Calculated properties

Task: estimate the LDA result for ZrNi5B2 (100) [Immm] (6.7-Å-thick slab).
Answer: mean density of states in a window of roughly ±0.2 eV centred on EF 0.577 states/eV per atom

Task: estimate the r²SCAN result for the (110) surface of YTi2Ru3 [P4/mmm] (4.4 Å film) (remark: doubtful).
Answer: mean density of states in a window of roughly ±0.2 eV centred on EF 0.955 states/eV per atom

Task: estimate the r²SCAN result for TaVB4 (11-20) [P6/mmm] (9.1-Å-thick slab).
Answer: mean density of states in a window of roughly ±0.2 eV centred on EF 0.354 states/eV per atom

Q: What does r2SCAN+SOC give for Y4PtZn2Al (11-20) [R-3m] (5.0-Å-thick slab)?
A: The mean density of states in a window of roughly ±0.2 eV centred on EF is 0.970 states/eV per atom.